Calculated properties

Calculations on Ni2Nb (Fd-3m) with DFT (PBEsol) yield a lowest ω_opt(Γ) (< 0 if imaginary) of 87.91 cm^-1. Calculations on Ni8Co (I4/mmm) with DFT (PBEsol) (remark: without LO-TO splitting) yield an ω_max(Γ) of 281 cm^-1. Calculations on Ga2CrO4 (P-3m1) with rVV10 yield a net magnetization of 0.5 Bohr magnetons per atom. With HISS, we obtain for Pt2B (P63/mmc) a density of states within about 0.2 eV of the Fermi energy of 0.466 states/eV per atom. Calculations on gallium niobate (F-43m) with MACE-MPA-0 (machine-learned potential) yield an E_f of -2.4 eV/atom. With DFT (PBEsol), we obtain for Ti2Ba3S6 (I4/mmm) a lattice parameter along the a axis of 4.719 angstrom, a c-axis lattice parameter of 24.25 angstrom, a mass density of 4.305 g/cm3, a mean nearest-neighbor separation of 2.556 angstrom, a shortest Ba–X distance (X in the first shell) of 3.110 angstrom and a d_max from Ba to its first coordination shell of 3.788 angstrom. Calculations on ordered Ga0.4Al0.6P0.6As0.4 (Imm2) with DFT (PBEsol) yield an E_f of -0.5 eV/atom. Calculations on Ir2Ti2Ca (I4/mmm) (under 7.5 GPa pressure) with rMS-RPBEl yield a volume of 19 Å3/atom. With PET-OMAD-S (machine-learned potential), we obtain for Al2Pd3 (I4/mmm) (remark: without LO-TO splitting) an ω_max(Γ) of 302 cm^-1. With DFT (PBEsol), we obtain for SnAu4Lu (P6/mmm) an elastic constant C33 of 125.8 GPa, an elastic constant C44 of 13.62 GPa, a Poisson's ratio (Hill) of 0.437, a polycrystalline longitudinal sound velocity of 2.934 km s⁻¹, a transverse sound velocity vt of the polycrystalline aggregate of 0.980 km s⁻¹ and an elastic Debye temperature θD of 123.2 K. Calculations on CdSrBaF6 (Imm2) with vdW-DF2 yield a volume of 17 Å3/atom. With DFT (PBEsol), we obtain for Sc2AsTe (P63/mmc) an E_f of -1.4 eV/atom. With r2SCAN meta-GGA, we obtain for Ag8Mo (I4/mmm) an E_f of 0.3 eV/atom. With HSE06 hybrid DFT, we obtain for Y2Sc3In2N7 (R3m) (-4.5% biaxial strain in the (0001) plane) a calculated smallest direct gap of 1.858 eV, an E_strained − E_unstrained of 78.13 meV atom⁻¹ and a half-trace of the in-plane stress tensor (compression negative) of -23.77 GPa. Calculations on Ta4W (R-3m) (-3% uniaxial strain along [11-20]) with HSE06 hybrid DFT yield a lowest ω_opt(Γ) (< 0 if imaginary) of 127.1 cm^-1. With HSE06 hybrid DFT, we obtain for LaCaSe2 (P4/mmm) a calculated electronic band gap of 0.0 eV. Calculations on Al3B3As4Sb2 (P3m1) (+0.75% biaxial strain parallel to (0001)) with r2SCAN meta-GGA yield a volume of 20 Å3/atom. Calculations on YInSc4N6 (C2/m) with PET-OMat-S (machine-learned potential) yield a shear modulus (VRH average) of 118.7 GPa, a Young's modulus (Voigt–Reuss–Hill average) of 291.4 GPa, a Poisson's ratio (Hill) of 0.228, a polycrystalline longitudinal sound velocity of 8.007 km s⁻¹, a transverse sound velocity vt of the polycrystalline aggregate of 4.756 km s⁻¹ and an elastic Debye temperature θD of 678.7 K. Calculations on Li5PS (P4/mmm) (uniaxial [001] strain of +1.6%) with r2SCAN+D3(BJ)-ATM yield a lowest ω_opt(Γ) (< 0 if imaginary) of 175.2 cm^-1, a mean high-frequency relative permittivity of 5.189, a long-wavelength index of refraction (isotropic average) of 2.278 and a Δn (ne − no) of -0.007. With DFT (PBEsol), we obtain for SnSr2BaN (P4/mmm) a room-temperature resistivity of 54 μΩ-cm. Calculations on Co5AlTa2 (C222) (uniaxial [100] strain of +1.2%) with PBEsol+DMFT yield a maximum long-time d-shell magnetic moment in the paramagnetic phase of 0.576 μ_B, a largest equal-time local magnetic moment of any d shell of 1.532 μ_B and a QP mass enhancement of 1.633. With PET-OMAD-S (machine-learned potential), we obtain for In3P2Sb (I-4m2) (at 3 GPa) a volume of 27 Å3/atom. Calculations on Mg4AlSn (P4/mmm) with HSE06 hybrid DFT (remark: doubtful: it includes the strain energy of another functional's geometry) yield an E_f of 0.0 eV/atom. Calculations on TaZrHf2N4 (P3m1) with DFT (PBEsol) yield a calculated electronic band gap of 0.0 eV. With PET-OMAD-S (machine-learned potential), we obtain for ordered Hg0.375Zn0.625S0.625Se0.375 (P3m1) (+2.4% biaxial strain parallel to (0001), zero out-of-plane strain) (remark: without LO-TO splitting) an ω_max(Γ) of 309 cm^-1. With DFT (PBEsol), we obtain for Ir3Si2Al (P4/mmm) a volume of 13 Å3/atom. With DFT-LDA, we obtain for MoNb2TaC4 (Pmmm) (remark: doubtful: it includes the strain energy of another functional's geometry) an E_f of -0.5 eV/atom. With r2SCAN meta-GGA, we obtain for ordered In0.8Al0.2P0.2As0.8 (Imm2) (under 4.5 GPa pressure) a lowest ω_opt(Γ) (< 0 if imaginary) of 42.28 cm^-1. Calculations on AlCuSTe (I212121) with PBEsol+D3 yield a calculated smallest direct gap of 0.893 eV. With HSE12, we obtain for BaAu2Ga2 (I4/mmm) (+1.5% uniaxial strain along [001]) a lowest ω_opt(Γ) (< 0 if imaginary) of 54.46 cm^-1. With PET-OMat-S (machine-learned potential), we obtain for IrPt2Sn (P4/mmm) a shear modulus (VRH average) of 83.92 GPa, a Young's modulus (Voigt–Reuss–Hill average) of 222.5 GPa, an elastic constant C11 of 300.5 GPa, an elastic constant C12 of 170.5 GPa, an elastic constant C13 of 167.9 GPa and an elastic constant C33 of 301.2 GPa. With DFT (PBEsol), we obtain for AlSbF6 (C2/m) (remark: without LO-TO splitting) an ω_max(Γ) of 600 cm^-1.